Task: estimate the HSE06 on r²SCAN geometries result for an O atom (bonded to 1 Ga and 3 Zn; 3.46 Å from the defect) at an O vacancy with one H 2.5 Å away (charge -1; as H on metal; the missing O was bonded to 2 Ga and 2 Zn; the metals nearest to the vacant site are Zn at 1.6 Å, Ga at 2.1 Å, Ga at 2.2 Å, Zn at 2.4 Å and Ga at 3.6 Å) in amorphous Ga-Zn mixed oxide with a molar Ga-to-Zn ratio of 2:1 (remark: such values missed their lab check; a learned potential made the glass; metals trap two of the electrons).
Answer: ¹⁷O quadrupolar coupling constant C_Q 1.06 MHz

Task: estimate the HSE06 on r²SCAN geometries result for an O atom (bonded to 2 Ga and 2 Zn; 3.67 Å from the defect) at interstitial H (charge +1; as a hydroxyl; nearest metals Ga at 2.4 Å, Zn at 2.5 Å, In at 2.9 Å, Zn at 3.0 Å and Ga at 3.3 Å) in a-InGaZnO4 (cooling rate 3 K/ps) (remark: such values missed their lab check; a learned potential made the glass; the sign means little, as η is near 1).
Answer: ¹⁷O quadrupolar coupling constant C_Q 3.40 MHz

Task: estimate the LAK on r²SCAN geometries result for an O atom (bonded to 3 In; 3.58 Å from the defect) at an O vacancy holding one H (charge -1; as H on metal; the missing O was bonded to 2 In and 2 Zn; nearest metals Zn at 1.9 Å, In at 2.1 Å, Zn at 2.4 Å, In at 2.5 Å and Zn at 2.9 Å) in amorphous In-Zn mixed oxide with a molar In-to-Zn ratio of 1:2 (remark: such values missed their lab check; a learned potential made the glass; it may ionize in a larger cell; metals trap two of the electrons, and in HSE06 such forms are almost never as stable as charge +1; includes a lasting rearrangement of the glass).
Answer: ¹⁷O quadrupolar coupling constant C_Q 4.85 MHz

Q: What does LAK on r²SCAN geometries give for an O atom (bonded to 1 In and 2 Ga at 1.86 to 2.29 Å) in amorphous In-Ga oxide (In:Ga = 1:2) (defect-free, quenched sample 5) (remark: such values missed their lab check; a learned potential made the glass)?
A: The ¹⁷O quadrupolar coupling constant C_Q is 6.19 MHz.

Task: estimate the r²SCAN result for an O atom (bonded to 1 In, 1 Ga and 1 Zn; 2.93 Å from the defect) at an O vacancy with one H 2.3 Å away (charge -1; as H on metal; the missing O was bonded to 1 In and 2 Ga; the metals nearest to the vacant site are Ga at 1.7 Å, In at 1.7 Å, Ga at 2.2 Å, Zn at 3.2 Å and In at 3.2 Å) in amorphous In-Ga-Zn-O (In:Ga:Zn = 2:1:1) (remark: such values missed their lab check; a learned potential made the glass; it may ionize in a larger cell; metals trap two of the electrons, and in HSE06 such forms are almost never as stable as charge +1).
Answer: ¹⁷O quadrupolar coupling constant C_Q 5.96 MHz and EFG asymmetry parameter η 0.51

Q: What does HSE06 on r²SCAN geometries give for an O atom (bonded to 3 Ga; 2.65 Å from the defect) at an O vacancy (charge 0; the missing O was bonded to 3 Ga; nearest metals Ga at 1.4 Å, Ga at 1.7 Å, Ga at 2.1 Å, Ga at 3.1 Å and Ga at 3.6 Å) in amorphous In-Ga mixed oxide with a molar In-to-Ga ratio of 1:5 (remark: such values missed their lab check; a learned potential made the glass)?
A: The ¹⁷O quadrupolar coupling constant C_Q is 3.98 MHz.

Task: estimate the LAK on r²SCAN geometries result for an O atom (bonded to 3 Ga at 1.81 to 2.19 Å) in non-crystalline Ga2O3 (melt-quench model no. 6, without defects) (remark: such values missed their lab check; a learned potential made the glass).
Answer: ¹⁷O quadrupolar coupling constant C_Q 5.31 MHz

Task: estimate the LAK on r²SCAN geometries result for an O atom (bonded to 3 Ga; 2.30 Å from the defect) at an O vacancy (charge 0; the missing O was bonded to 3 Ga; nearest metals Ga at 1.5 Å, Ga at 1.6 Å, Ga at 2.3 Å, Ga at 3.4 Å and Ga at 3.4 Å) in amorphous Ga-Zn mixed oxide with a molar Ga-to-Zn ratio of 5:1 (remark: such values missed their lab check; a learned potential made the glass).
Answer: ¹⁷O quadrupolar coupling constant C_Q 4.59 MHz

Task: estimate the LAK on r²SCAN geometries result for an O atom (bonded to 2 In and 1 Zn; 2.99 Å from the defect) at an O vacancy with one H 3.4 Å away (charge -1; as H on metal; the missing O was bonded to 1 In, 1 Ga and 2 Zn; the metals nearest to the vacant site are In at 1.4 Å, In at 2.1 Å, In at 2.1 Å, Zn at 3.0 Å and Ga at 3.4 Å) in amorphous In-Ga-Zn-O (In:Ga:Zn = 4:2:3) (remark: such values missed their lab check; a learned potential made the glass; metals trap two of the electrons, and in HSE06 such forms are almost never as stable as charge +1).
Answer: ¹⁷O quadrupolar coupling constant C_Q 5.83 MHz

Task: estimate the LAK on r²SCAN geometries result for an O atom (bonded to 2 Ga and 1 Zn; 3.71 Å from the defect) at interstitial H (charge +1; as a hydroxyl; nearest metals Ga at 2.4 Å, Ga at 2.4 Å, Ga at 2.8 Å, Zn at 3.0 Å and Ga at 3.1 Å) in amorphous In-Ga-Zn oxide (In:Ga:Zn = 1:4:1) (remark: such values missed their lab check; a learned potential made the glass).
Answer: ¹⁷O quadrupolar coupling constant C_Q 4.89 MHz

Q: What does r²SCAN give for an O atom (bonded to 2 In and 2 Zn; 2.78 Å from the defect) at an O vacancy holding one H (charge -1; as H on metal; the missing O was bonded to 1 In and 3 Zn; nearest metals Zn at 1.7 Å, In at 1.8 Å, Zn at 2.2 Å, Zn at 2.5 Å and Zn at 3.5 Å) in amorphous In-Ga-Zn-O (In:Ga:Zn = 1:1:2) (remark: such values missed their lab check; a learned potential made the glass; it may ionize in a larger cell; metals trap two of the electrons, and in HSE06 such forms are almost never as stable as charge +1)?
A: The ¹⁷O quadrupolar coupling constant C_Q is -2.91 MHz and the EFG asymmetry parameter η is 0.73.

Task: estimate the r²SCAN result for an O atom (bonded to 4 In; 3.12 Å from the defect) at an O vacancy holding one H (charge +1; as H on metal; the missing O was bonded to 3 In and 1 Ga; nearest metals In at 2.1 Å, Ga at 2.2 Å, In at 2.2 Å, In at 2.5 Å and In at 3.4 Å) in amorphous In-Ga mixed oxide with a molar In-to-Ga ratio of 3:1 (remark: such values missed their lab check; a learned potential made the glass).
Answer: ¹⁷O quadrupolar coupling constant C_Q 2.56 MHz and EFG asymmetry parameter η 0.89

Q: What does HSE06 on r²SCAN geometries give for an O atom (bonded to 3 Zn; to 1 Ga and 3 Zn without the defect; 2.64 Å from the defect) at interstitial H (charge -1; as a hydroxyl; nearest metals Zn at 2.4 Å, Ga at 2.4 Å, In at 2.6 Å, In at 2.8 Å and Zn at 3.0 Å) in amorphous In-Ga-Zn-O (In:Ga:Zn = 2:1:3) (remark: such values missed their lab check; a learned potential made the glass; metals trap two of the electrons, and in HSE06 such forms are almost never as stable as charge +1)?
A: The ¹⁷O quadrupolar coupling constant C_Q is 5.98 MHz.

Q: What does HSE06 on r²SCAN geometries give for an O atom (bonded to 1 Ga and 2 Zn; 3.16 Å from the defect) at interstitial H (charge -1; as a hydroxyl; nearest metals Ga at 2.4 Å, Zn at 2.5 Å, Zn at 2.5 Å, Zn at 2.7 Å and Zn at 2.7 Å) in amorphous Ga-Zn mixed oxide with a molar Ga-to-Zn ratio of 1:2 (remark: such values missed their lab check; a learned potential made the glass; metals trap two of the electrons, and in HSE06 such forms are almost never as stable as charge +1; includes a lasting rearrangement of the glass)?
A: The ¹⁷O quadrupolar coupling constant C_Q is 5.12 MHz.

Q: What does r²SCAN give for an O atom (bonded to 1 In and 3 Zn; 3.00 Å from the defect) at interstitial H (charge +1; as a hydroxyl; nearest metals In at 2.6 Å, In at 2.6 Å, In at 2.8 Å, Zn at 2.9 Å and Zn at 3.1 Å) in amorphous In-Zn mixed oxide with a molar In-to-Zn ratio of 1:1 (remark: such values missed their lab check; a learned potential made the glass)?
A: The ¹⁷O quadrupolar coupling constant C_Q is -1.58 MHz and the EFG asymmetry parameter η is 0.65.

Q: What does LAK on r²SCAN geometries give for an O atom (bonded to 1 In and 2 Ga at 1.89 to 2.12 Å) in amorphous In-Ga mixed oxide with a molar In-to-Ga ratio of 2:1 (melt-quench model no. 3, without defects) (remark: such values missed their lab check; a learned potential made the glass)?
A: The ¹⁷O quadrupolar coupling constant C_Q is 5.04 MHz.

Q: What does r²SCAN give for an O atom (bonded to 1 In and 2 Ga; 3.95 Å from the defect) at an O vacancy holding two H (charge +2; as one H on metal and a hydroxyl; the missing O was bonded to 1 In and 2 Ga; nearest metals Ga at 1.9 Å, Ga at 2.2 Å, In at 2.8 Å, In at 3.4 Å and In at 3.5 Å) in amorphous In-Ga-Zn oxide (In:Ga:Zn = 3:1:1) (remark: such values missed their lab check; a learned potential made the glass)?
A: The ¹⁷O quadrupolar coupling constant C_Q is 3.95 MHz and the EFG asymmetry parameter η is 0.86.

Task: estimate the r²SCAN with semicore states result for an O atom (bonded to 2 In and 2 Ga at 1.94 to 2.46 Å) in amorphous In-Ga-Zn-O (In:Ga:Zn = 3:2:1) (melt-quench model no. 3, without defects) (remark: such values missed their lab check; a learned potential made the glass).
Answer: ¹⁷O quadrupolar coupling constant C_Q 4.90 MHz

Task: estimate the LAK on r²SCAN geometries result for an O atom (bonded to 1 In and 3 Zn; 3.77 Å from the defect) at an O vacancy holding one H (charge +1; as H on metal; the missing O was bonded to 2 In and 2 Zn; nearest metals In at 1.9 Å, Zn at 2.0 Å, Zn at 2.2 Å, In at 3.0 Å and Ga at 3.0 Å) in amorphous In-Ga-Zn-O (In:Ga:Zn = 1:1:4) (remark: such values missed their lab check; a learned potential made the glass).
Answer: ¹⁷O quadrupolar coupling constant C_Q 2.65 MHz

Q: What does r²SCAN give for an O atom (bonded to 1 In and 2 Ga; 3.51 Å from the defect) at an O vacancy (charge 0; the missing O was bonded to 1 In and 2 Ga; nearest metals Ga at 1.7 Å, Ga at 1.8 Å, In at 2.6 Å, In at 3.2 Å and Zn at 3.5 Å) in amorphous In-Ga-Zn-O (In:Ga:Zn = 2:3:1) (remark: such values missed their lab check; a learned potential made the glass)?
A: The ¹⁷O quadrupolar coupling constant C_Q is 4.69 MHz and the EFG asymmetry parameter η is 0.80.

Q: What does LAK on r²SCAN geometries give for an O atom (bonded to 2 In, 1 Ga and 1 Zn; 3.43 Å from the defect) at an O vacancy (charge +2; the missing O was bonded to 4 In; nearest metals In at 2.3 Å, In at 2.4 Å, In at 2.5 Å, In at 2.6 Å and Ga at 3.5 Å) in amorphous In-Ga-Zn-O (In:Ga:Zn = 3:1:2) (remark: such values missed their lab check; a learned potential made the glass)?
A: The ¹⁷O quadrupolar coupling constant C_Q is 2.31 MHz.

Q: What does HSE06 on r²SCAN geometries give for an O atom (bonded to 1 In, 1 Ga and 2 Zn; 3.70 Å from the defect) at an O vacancy (charge 0; the missing O was bonded to 1 Ga and 3 Zn; nearest metals Zn at 1.7 Å, Zn at 1.7 Å, Zn at 1.9 Å, Ga at 2.1 Å and Ga at 3.3 Å) in amorphous In-Ga-Zn-O (In:Ga:Zn = 1:3:6) (remark: such values missed their lab check; a learned potential made the glass)?
A: The ¹⁷O quadrupolar coupling constant C_Q is 3.19 MHz.

Task: estimate the LAK on r²SCAN geometries result for an O atom (bonded to 3 In and 1 Zn; 3.37 Å from the defect) at an O vacancy (charge 0; the missing O was bonded to 2 In and 2 Zn; nearest metals In at 1.6 Å, Zn at 1.9 Å, In at 2.2 Å, Zn at 2.7 Å and In at 3.8 Å) in amorphous In-Zn mixed oxide with a molar In-to-Zn ratio of 5:1 (remark: such values missed their lab check; a learned potential made the glass; it may ionize in a larger cell; the sign means little, as η is near 1).
Answer: ¹⁷O quadrupolar coupling constant C_Q 2.72 MHz

Task: estimate the r²SCAN result for an O atom (bonded to 3 In and 1 Ga; to 2 In and 1 Ga without the defect; 3.66 Å from the defect) at an O vacancy holding one H (charge -1; as H on metal; the missing O was bonded to 1 In and 2 Ga; nearest metals Ga at 2.0 Å, Ga at 2.2 Å, In at 2.3 Å, In at 2.8 Å and In at 3.5 Å) in amorphous In-Ga mixed oxide with a molar In-to-Ga ratio of 1:1 (remark: such values missed their lab check; a learned potential made the glass; metals trap two of the electrons, and in HSE06 such forms are almost never as stable as charge +1; includes a lasting rearrangement of the glass).
Answer: ¹⁷O quadrupolar coupling constant C_Q 1.47 MHz and EFG asymmetry parameter η 0.34

Q: What does HSE06 on r²SCAN geometries give for an O atom (bonded to 1 In and 2 Ga; to 1 In, 2 Ga and 1 Zn without the defect; 3.48 Å from the defect) at interstitial H (charge -1; as a hydroxyl; nearest metals Zn at 2.2 Å, Ga at 2.2 Å, In at 2.7 Å, Zn at 2.8 Å and Ga at 3.1 Å) in amorphous In-Ga-Zn-O (In:Ga:Zn = 1:2:1) (remark: such values missed their lab check; a learned potential made the glass; metals trap two of the electrons, and in HSE06 such forms are almost never as stable as charge +1)?
A: The ¹⁷O quadrupolar coupling constant C_Q is 5.73 MHz.

Task: estimate the LAK on r²SCAN geometries result for an O atom (bonded to 4 In at 2.05 to 2.29 Å) in amorphous In-Zn mixed oxide with a molar In-to-Zn ratio of 2:1 (melt-quench model no. 3, without defects) (remark: such values missed their lab check; a learned potential made the glass).
Answer: ¹⁷O quadrupolar coupling constant C_Q -2.49 MHz

Q: What does HSE06 on r²SCAN geometries give for an O atom (bonded to 1 In and 2 Ga; 2.69 Å from the defect) at interstitial H (charge -1; as H on metal; nearest metals Ga at 1.7 Å, In at 1.8 Å, Zn at 3.0 Å, In at 3.0 Å and Zn at 3.1 Å) in amorphous In-Ga-Zn-O (In:Ga:Zn = 2:1:2) (remark: such values missed their lab check; a learned potential made the glass; usually not the lowest form at this charge; includes a lasting rearrangement of the glass)?
A: The ¹⁷O quadrupolar coupling constant C_Q is 5.42 MHz.

Q: What does HSE06 on r²SCAN geometries give for an O atom (bonded to 3 In and 1 Ga; 3.96 Å from the defect) at an O vacancy with one H 2.5 Å away (charge -1; as H on metal; the missing O was bonded to 3 In and 1 Zn; the metals nearest to the vacant site are In at 1.6 Å, In at 1.8 Å, Zn at 2.7 Å, In at 2.7 Å and In at 3.3 Å) in amorphous In-Ga-Zn-O (In:Ga:Zn = 5:1:3) (remark: such values missed their lab check; a learned potential made the glass; metals trap two of the electrons, and in HSE06 such forms are almost never as stable as charge +1)?
A: The ¹⁷O quadrupolar coupling constant C_Q is -2.91 MHz.

Q: What does HSE06 on r²SCAN geometries give for an O atom (bonded to 4 Zn; 2.88 Å from the defect) at interstitial H (charge -1; as H on metal; nearest metals Zn at 1.7 Å, In at 1.9 Å, Zn at 2.2 Å, In at 2.5 Å and Zn at 2.9 Å) in amorphous In-Zn oxide (In:Zn = 1:3) (remark: such values missed their lab check; a learned potential made the glass; usually not the lowest form at this charge)?
A: The ¹⁷O quadrupolar coupling constant C_Q is -2.73 MHz.

Task: estimate the HSE06 on r²SCAN geometries result for an O atom (bonded to 3 In; 2.92 Å from the defect) at an O vacancy with one H 3.8 Å away (charge -1; as H on metal; the missing O was bonded to 3 In; the metals nearest to the vacant site are In at 1.8 Å, In at 1.9 Å, In at 2.2 Å, In at 3.5 Å and In at 3.5 Å) in amorphous In2O3 (remark: such values missed their lab check; a learned potential made the glass; it may ionize in a larger cell; metals trap two of the electrons, and in HSE06 such forms are almost never as stable as charge +1).
Answer: ¹⁷O quadrupolar coupling constant C_Q 5.52 MHz

Q: What does r²SCAN give for an O atom (bonded to 3 In; 3.72 Å from the defect) at an O vacancy holding one H (charge -1; as H on metal; the missing O was bonded to 4 In; nearest metals In at 2.0 Å, In at 2.0 Å, In at 2.5 Å, In at 2.5 Å and Zn at 3.4 Å) in amorphous In-Ga-Zn-O (In:Ga:Zn = 10:1:1) (remark: such values missed their lab check; a learned potential made the glass; it may ionize in a larger cell; metals trap two of the electrons, and in HSE06 such forms are almost never as stable as charge +1)?
A: The ¹⁷O quadrupolar coupling constant C_Q is 4.85 MHz and the EFG asymmetry parameter η is 0.49.

Q: What does LAK on r²SCAN geometries give for an O atom (bonded to 1 In and 3 Zn; 2.95 Å from the defect) at interstitial H (charge -1; as a hydroxyl; nearest metals Zn at 2.5 Å, Zn at 2.5 Å, Zn at 2.5 Å, Zn at 2.6 Å and Zn at 3.1 Å) in amorphous In-Zn mixed oxide with a molar In-to-Zn ratio of 1:5 (remark: such values missed their lab check; a learned potential made the glass; it may ionize in a larger cell; metals trap two of the electrons, and in HSE06 such forms are almost never as stable as charge +1; the sign means little, as η is near 1)?
A: The ¹⁷O quadrupolar coupling constant C_Q is 1.54 MHz.